Computed values

[r2SCAN] Au, (111) slab, thickness ~9 Å, In replacing the outermost Au atoms: theoretical band gap Eg = 0.00 eV
[PET-OMAD-S (machine-learned potential)] ordered LiI0.75Cl0.25 (space group Pm-3m, no. 221): G_VRH = 15.73 GPa, Hill-averaged Young's modulus = 39.07 GPa, maximum phonon frequency at Γ (simulation cell) = 243.9 cm^-1, Poisson's ratio νH in the Hill approximation = 0.242, longitudinal sound speed in the polycrystalline material = 3.448 km/s, vt (polycrystal) = 2.011 km/s
[PBE] Y3Al2 (1 0 0) (space group P42/mnm, no. 136), 16.5 Å thin film: work function Φ = 3.24 eV
[HSE06] zinc-blende CuBr: theoretical band gap Eg = 2.18 eV [measured: band gap 3.1 eV (zincblende, low-temperature data where available)]
[SevenNet-0 (machine-learned potential)] ordered Hf0.5Zr0.5N (space group P4/mmm, no. 123): second-order elastic constant C44 = 73.30 GPa, Poisson's ratio νH in the Hill approximation = 0.337, longitudinal sound speed in the polycrystalline material = 6.241 km/s, vt (polycrystal) = 3.093 km/s, Debye temperature from elastic constants = 451.5 K
[PBE+D3(BJ)] PdNb2S6 (space group C2/m, no. 12): average layer spacing d_avg = 5.674 Å
[PBE+D3(BJ)] Ge5SiP6 (space group Cm), sheet, 1 layer: E_f = 0.05 eV/atom
[HSE03] AlGa2B3N6 (space group Cm), (010) surface, 8.6 Å film (remark: doubtful: the cells may differ in a second way, such as a distortion that only some of them made, so their differences needn't come from the stated change): IP = 5.87 eV
[CHGNet 0.3.0 (machine-learned potential)] YAgSb2 (space group P4/nmm), (100) surface, 6.4 Å film: specific surface energy = 0.52 J m⁻²
[LDA] rutile SnO2 (1 0 0), 11.9 Å thin film (remark: doubtful: it includes the strain energy of another functional's geometry): specific surface energy = 1.57 J m⁻²
[vdW-DF-C09] ScBiSb2Se3Te3 (space group Pm, no. 6), two-dimensional structure, 2 monolayers (remark: doubtful): IP = 5.60 eV
[PET-MAD-S 1.6 (machine-learned potential)] Ag3Zn7 (space group P3m1, no. 156): second-order elastic constant C44 = 43.40 GPa
[PET-OMAD-S (machine-learned potential)] CaZn3Se4 (0 1 0) (space group Amm2, no. 38), 15.2 Å thin film: specific surface energy = 0.92 J m⁻²
[PBEsol] CrMo3C2N2 (11-20) (space group P-6m2, no. 187), 7.1 Å thin film (remark: doubtful): density of states within about 0.2 eV of the Fermi energy = 0.590 states/eV per atom
[PBEsol] GeSiN2O (space group Cc, no. 9): length of lattice vector a = 9.145 Å, length of lattice vector b = 5.648 Å, length of lattice vector c = 4.992 Å, ρ = 3.728 g/cm³, nearest-neighbor distance averaged over all atoms = 1.699 Å, β (conventional cell) = 90.73 deg
[PBE+D3(BJ)] WSeTe (space group P63mc), sheet, 3 layers (remark: doubtful): conduction band minimum below the vacuum level = 5.01 eV
[r2SCAN] arsenopyrite FeAsS (0 1 0), 11.2 Å thin film (remark: doubtful: it includes the strain energy of another functional's geometry): specific surface energy = 1.31 J m⁻²
[PBE] Ca2Cd2SbAsI2 (space group Fmm2, no. 42): G_VRH = 3.78 GPa, Hill-averaged Young's modulus = 10.49 GPa, maximum phonon frequency at Γ (simulation cell) = 217.8 cm^-1, mixing enthalpy with respect to Pmm2 CaCdAsI and Pmm2 CaCdSbI = -0.671 meV per atom, Poisson's ratio νH in the Hill approximation = 0.389, longitudinal sound speed in the polycrystalline material = 2.372 km/s
[r2SCAN] ordered InP0.5As0.5 (11-20) (space group R3m, no. 160), 10.6 Å thin film: IP = 5.24 eV
[r2SCAN] CSiO4 (space group I41md), Ga substituting for C, 25% Ga: total spin moment per cell = 1 μ_B, largest on-site spin moment = 0.285 μ_B
[RPBE] Cu3Au-type Pd3Sn (1 1 1), 9.3 Å thin film: specific surface energy = 0.95 J m⁻²
[AM05] hexagonal CdS, Bi_S, 1 in every 18 substituted: total spin moment per cell = 0.914 μ_B, largest on-site spin moment = 0.171 μ_B
[HSE06] In3PAsSb (0 1 0) (space group Cm, no. 8), 6.6 Å thin film: conduction band minimum below the vacuum level = 4.23 eV
[PBE+SOC] Ga3AlPAs3 (space group R3m), neutral P vacancy, 32-atom cell: theoretical HOMO-LUMO gap = 0.000 eV